r²SCAN on HSE06 geometries predicts that Au on C's site in C (space group Fd-3m) (charge +2, spin 1/2, about C3v symmetry, nucleus: C with 4 C at 1.52 to 1.55 Å, 2.25 Å from the atom with the most spin, mean of 3 alike) has a Voronoi atomic spin population ρ of 0.037 electrons.
r²SCAN with HSE06 band edges gives tantalum replacing magnesium (TaMg) in MgZn7Se8 (space group F-43m, No. 216) (an ordered alloy, in the growth that favours it most, with chemical potentials relative to the elements of -0.07 eV for Ta and -1.49 eV for Mg) (remark: not checked against measurements) a defect formation energy at the valence band maximum (q = +2) of -0.42 eV, a defect formation energy at the valence band maximum (q = +1) of 0.58 eV and a formation energy ΔEf with the Fermi level at the center of the bandgap of 1.83 eV.
r²SCAN+rVV10 gives a surface Si atom (bonded to 3 C, and to Cl of the adsorbate; 0.1 Å below the adsorbate-free surface's top heavy atom) beside intact adsorbed SiMe3Cl on clean 4H-SiC(11-20) surface (coverage 0.93 per nm²) (remark: at best metastable, as a reacted form is lower) a shortest Si–C bond length of 1.79 Å, a longest Si–C bond of 1.88 Å and a bond length between surface Si and adsorbate Cl of 2.36 Å.
ωB97M-V//ωB97X-D3(BJ) predicts that gaseous AsMe2(OiPr) (name: isopropoxydimethylarsine) (remark: not checked against measurements; the ion is at best metastable) has an EA (adiabatic) of -0.64 eV and an anion vertical detachment energy of 0.98 eV.
RPBE on r²SCAN+rVV10 geometries predicts that a ferroelectric Pca2_1 Hf0.5Zr0.5O2(001) film sandwiched between W(110) electrodes under short-circuit conditions (8 cation planes thick, ordered alloy, bcc W strained to fit the film, abrupt single-domain model, polarization counted from cubic fluorite, with 1/2 O added for each outermost cation at its top interface, at the bottom electrode) (remark: the same calculation in r2SCAN+rVV10 missed its lab check; includes any change in the interface's bonding) has an electron barrier with polarization pointing away from the electrode minus that with it pointing toward the electrode of -0.48 eV.
HSE06 predicts that Si on C's site near the interface of nitrided SiO2 on 4H-SiC(11-20) (2.1 Å into the 4H-SiC from interface 2, at a site bonded to 4 Si) (remark: one site in one model) has a M_tot (spin) for charge state +2 of 0.00 Bohr magnetons, a nearest-neighbour distance of the Si atom (Si–O), q = +2 of 1.979 Å and a Q(Si) from IAO analysis, charge state +2 of 0.19 e.
PBEsol gives wurtzite-type Zn0.67Mg0.33O containing 4.17 at.% substitutional selenium on an anion basis (stress-free, one quasi-random Zn32Mg16O46Se2 cell, uniform polarization reversal through the layered hexagonal structure) (remark: the same calculation in r2SCAN+rVV10 missed its lab check; real films switch at far lower fields) a homogeneous-switching coercive field from the path's steepest slope, forward of 12.6 MV/cm and an Ec,int from the path's maximum slope, backward direction of 11.6 MV/cm.
rev-vdW-DF2//r²SCAN+rVV10 gives the reaction Al* + 3 F* + CO(g) → Al vacancy + AlF3(CO)(g) at a top Al atom (originally bonded to 6 F) on six-coordinate site of α-AlF3(01-12) (1.92 nm² cell) (remark: not checked against measurements) an overall reaction energy per removed atom of 4.17 eV.
r²SCAN ΔSCF on r²SCAN+rVV10 geometries predicts that a C atom (in C5H10O2; bonded to 3 H and C; one of 3 alike) of reacted tBuCOOH (turned into C6H13O2 (with CH3 from the slab, on Si)) on amorphous SiO2 with 2.1 OSiMe3 and 2.1 OH per nm² (coverage 0.69 per nm²) (remark: its lab check passed, but had no case like this; one small patch, and a learned potential made the glass; the surface is metastable, as it has a lower form; other products may be lower) has a C 1s binding energy (referenced to the vacuum level of the adsorbate-free surface, calibrated to one measured line) of 289.33 eV.
r2SCAN predicts that an O atom (bonded to 2 In and 2 Ga; 3.71 Å from the defect) at interstitial H (charge -1; as H on metal; nearest metals In at 1.8 Å, In at 3.0 Å, Ga at 3.1 Å, Ga at 3.2 Å and Ga at 3.2 Å) in a-InGaZnO (In:Ga:Zn = 1:4:1) (remark: not checked against measurements; a learned potential made the glass; usually not the lowest form at this charge; includes a lasting rearrangement of the glass; without the cell's charged background, about 0.2 eV higher per unit of positive charge; with the core hole its sign may differ) has an initial-state O 1s binding energy relative to the average for oxygen in the defect-free film of 0.37 eV and an O 1s BE shift (initial state only, same atom, defective minus pristine) of 0.07 eV.
HSE06 gives the cobalt interstitial (Co_i) in GaAlSb2 (space group P-4m2, No. 115) (an ordered alloy) (remark: a lower state may be missing; a further charge may be stable; this method missed its lab check) a most positive stable charge of 1 e and a lowest stable charge state of 0.00 e.
PBEsol predicts that a 3-atom Cu cluster on CH3-terminated Si(111), with one CH3 per top-layer Si atom (lowest form found, unreacted with the surface) (remark: the same calculation in r2SCAN+rVV10 missed its lab check; may include a change of the surface itself; an atom lies within the surface; the lowest form lies wholly beneath the top layer; a much lower form may have been missed; rests on an intact structure that is metastable against reacting with the surface; the flat form may be barely stable, or a saddle; the flat form isn't level) has a formation energy per atom relative to the bulk metal of 1.37 eV and a cohesive energy per atom of the adsorbed cluster, including its bonding to the surface, vs. free atoms (positive = bound) of 2.70 eV.